Formula  Space group  Method  Remark  ΔE<sub>f</sub> [eV atom⁻¹]
Hf<sub>6</sub>InMo<sub>3</sub>Tl<sub>2</sub>  Cmmm  r²SCAN  -  -0.2
Bi<sub>2</sub>CaO<sub>6</sub>Sn  R3  HSE06  -  -1.7
F<sub>6</sub>HfSr  Fm-3m  PBEsol  doubtful: two programs disagree under PBEsol  -3.9
As<sub>2</sub>OS  P-1  OFR2  doubtful: it includes the strain energy of another functional's geometry  -0.3
Al<sub>2</sub>Ga<sub>2</sub>N<sub>5</sub>Sb  R3m  PBEsol  -  -0.6
MoNi<sub>2</sub>  P6/mmm  r²SCAN  -  0.0
AuGe<sub>2</sub>LaPd  I-4m2  PBEsol  -  -0.8
ordered Ge<sub>0.7</sub>Si<sub>0.3</sub>  Imm2  LDA  -  0.0
AlLuO<sub>6</sub>Y<sub>2</sub>  P3m1  PBEsol  -  -3.3
BCl<sub>2</sub>KMgO<sub>3</sub>Zn  R3  r²SCAN  -  -2.3
Al<sub>3</sub>In<sub>4</sub>P<sub>7</sub>  R3m  PBEsol  -  -0.3
AgAl<sub>2</sub>Co<sub>4</sub>Cu  Cmmm  MACE-MPA-0 (machine-learned potential)  -  0.0
In5AlP6  P-4m2  PET-OMat-S (machine-learned potential)  -  -0.3
SbAlB2P4  Pm  r2SCAN+SOC  -  0.1
Ru<sub>2</sub>SbTi  P4/mmm  MS2  -  -0.5
YLu3B4  Cm  WC  doubtful: it includes the strain energy of another functional's geometry  -0.4
CdMg<sub>2</sub>S<sub>2</sub>Se<sub>2</sub>Zn  Cm  vdW-DF-C09  -  -1.0
MgS<sub>3</sub>Sn<sub>2</sub>  I4/mmm  PBEsol  -  -0.8
AgCl<sub>2</sub>Rb  P4/nmm  LDA  -  -1.3
Zr3In  Pm-3n  PET-OMAD-S (machine-learned potential)  -  -0.3
Au<sub>3</sub>BGa<sub>2</sub>  Pmm2  r2SCAN-L  -  0.3
Ru<sub>3</sub>Ta<sub>2</sub>Ti  P4/mmm  PET-OMAD-S (machine-learned potential)  -  -0.5
Pb<sub>2</sub>PtS<sub>6</sub>  C2/m  OFR2  doubtful: it includes the strain energy of another functional's geometry  -0.2
Ti2InN  R3m  PBEsol  -  -1.2